DFT results

formula, case, theory, remark, result
4H-silicon carbide, "point defect Mn_Si, on the hexagonal site of Si, net spin 2 μB at charge +1 and 3 μB at charge 0", DD-r2SCAN, such values missed their lab check, 0 K emission peak width (FWHM) for capture of a CBM electron by the +1 charge state 0.42 eV; emission bandwidth at 0 K for hole capture by a center of charge 0 0.37 eV
HfO2/SiO2/strained-Si0.75Ge0.25(001) stack (Si in-plane lattice parameter), Si atom (bonded to 3 Si at 2.35 to 2.37 Å and 1 Ge at 2.39 Å; 7.3 Å into the Si0.75Ge0.25 from the Si0.75Ge0.25/SiO2 interface at the channel's lower face) in a stack, HSE06 hybrid DFT, one small model of the interface; the alloy is an ordered stand-in, Si IAO charge (ground state) 0.02 e
gaseous RhBr(CO)2⁻, "doublet, anion of: bromodicarbonylrhodium", ωB97X-D3(BJ), -, stockholder (Hirshfeld) charge on Rh 0.02 e; stockholder (Hirshfeld) charge on Br -0.52 e; sum of the C and O Hirshfeld charges in each carbonyl ligand -0.25 e; Hirshfeld spin population on the Rh atom 0.62; Hirshfeld spin population on the Br atom 0.08; spin population per CO ligand (Hirshfeld) 0.14
CH2CCHC(CH2)OH adsorbed on Si-terminated PtSi(011) (axes b < a < c), -, optB88-vdW//rev-vdW-DF2, the same calculation in rev-vdW-DF2 missed its lab check on binding energies, "harmonic-oscillator adsorption free energy at 10 Pa, 200 °C -1.57 eV; harmonic-oscillator adsorption free energy at 10 Pa, 300 °C -1.27 eV; harmonic-oscillator adsorption free energy at 10 Pa, 400 °C -0.98 eV"
cyclo[CH2CH2CH2CHCHCH] adsorbed on W(110), -, RPBE//rev-vdW-DF2, the same calculation in rev-vdW-DF2 missed its lab check, formation energy with CH4(g) and H2(g) as reference states 5.90 eV
amorphous HfO2/amorphous In3GaZn2O8 heterostructure, Ga atom (bonded to 4 O at 1.81 to 1.87 Å; 1.0 Å into the amorphous In3GaZn2O8 from the interface) in a stack, r2SCAN ΔSCF on HSE06 geometries, atoms' shifts narrowly missed their lab check; one small model of the interface, Ga 2p XPS peak shift towards higher binding energy from the average position inside the amorphous In3GaZn2O8 -0.01 eV
product complex of the gas-phase protolysis Ti(N(CH3)2)4 + HCl → Ti(N(CH3)2)3Cl + HN(CH3)2, singlet, ωB97X-D3(BJ), -, separation of the hydrogen and nitrogen atoms between which the reaction forms a bond 1.01 angstrom; Mayer bond order for the hydrogen–nitrogen bond established in the course of the reaction 0.94
amorphous SiO2 on single-layer MoS2, O atom (bonded to 1 Si at 1.54 Å; 0.0 Å from the defect's centre; 0.7 Å into the amorphous SiO2 from the interface) at an O dangling bond (backed by one Si) (charge -1; 0.7 Å into the amorphous SiO2 from the interface) in a stack, r2SCAN ΔSCF on HSE06+D3(BJ) geometries, atoms' shifts narrowly missed their lab check; one small model of the interface, O 1s BE shift vs. the same atom without the defect -4.75 eV
"hydroxylated α-cristobalite SiO2(101) (single silanols, 4.9 OH/nm²)", "C atom (in C11H13Hf; bonded to H, 2 C and Hf; one of 10 alike) of the adsorbed product of the step O-H* + HfCp2Me2 → O-Hf(C5H5)2Me* + CH4, coverage 0.61 per nm²", r2SCAN ΔSCF on r2SCAN+rVV10 geometries, "its lab check passed, but had no case like this; the product may have lower forms", "C 1s binding energy (referenced to the vacuum level of the adsorbate-free surface, calibrated to one measured line) 290.17 eV"
"*MoOI2 → *MoOI + *I on t-MoSi2(112) (tetragonal phase, Si-terminated)", -, rev-vdW-DF2, this method puts whole depositions too far uphill, reaction energy for separately adsorbed reactants and products -0.42 eV
amorphous InGaZnO4 with a low mass density of 4.75 g cm⁻³, "H atom (neighbours Ga at 1.59 Å (which has 3 O), Zn at 2.02 Å (4 O); nearest O at 2.46 and 2.69 Å) at an O vacancy holding one H (charge 0; as H on metal; the missing O was bonded to 2 In, 1 Ga and 1 Zn; nearest metals Zn at 2.0 Å, Ga at 2.2 Å, In at 2.6 Å, In at 2.9 Å and Ga at 3.2 Å)", r2SCAN meta-GGA, not checked against measurements; a learned potential made the glass; this form is never the stable one in HSE06, ¹H isotropic hyperfine coupling constant 10.1 MHz; principal hyperfine parameter Aii of ¹H (smallest in magnitude) 9.1 MHz; ¹H HFCC (intermediate-magnitude principal component) 9.4 MHz; A_max(¹H) (hyperfine principal value of largest magnitude) 11.8 MHz
the aqueous cleavage of the Si-O bond of Si(OH)3-OH by HF, "3 further explicit waters, etchant at 1 mol/L, an alternative to the lowest path found, associative path", DLPNO-CCSD(T)/CBS//B3LYP-D4 plus ωB97M-V/SMD solvation, this method missed its lab check, "effective activation Gibbs energy at 25 °C (maximum rise above the lowest preceding minimum, reactants included) 73.7 kJ/mol"
"bare tetragonal W2N(001), of the β-Mo2N type", "reaction H2 → H* + H* (on the surface's metal atoms), 1.46 nm² cell", r2SCAN+rVV10, not checked against measurements; the slab has a lower form, "reaction energy with the products still adsorbed and the surface annealed, referenced to the separated reactants -1.41 eV"
Si vacancy near the interface of SiO2 on the polar faces of 4H-SiC (model 4), "3.8 Å into the 4H-SiC from interface 2, the C face, (000-1), of 4H-SiC against SiO2, at a site bonded to 4 C", TASK, one site in one model; a metastable level in HSE06; the defect moves or rebonds away from this site; the same calculation in HSE06 missed its lab check, +1/-1 trap level above the valence band edge of 4H-SiC 1.41 eV
"loss of one H atom from adsorbed C2H6 to the Al/Sc-terminated Al3Sc(111) surface, leaving C2H5* and H*", -, harmonic transition-state theory on RPBE//rev-vdW-DF2, "the reactant is unbound in this method, so this means little", log10 of the forward rate constant in s⁻¹ at 200 °C -3.3; log10 of the forward rate constant in s⁻¹ at 300 °C -0.6; log10 of the forward rate constant in s⁻¹ at 400 °C 1.3
XeF2 adsorbed on F-terminated Si(100)-(2×1) with one F per dimer atom, "coverage 0.85 per nm², reacted: split into Xe (unbound) and 2 × F (on Si), 2 Xe-F bonds opened", rev-vdW-DF2//r2SCAN+rVV10, not checked against measurements; other products may be lower, "energy of reactive adsorption from the gas phase, negative for exothermic adsorption -6.57 eV"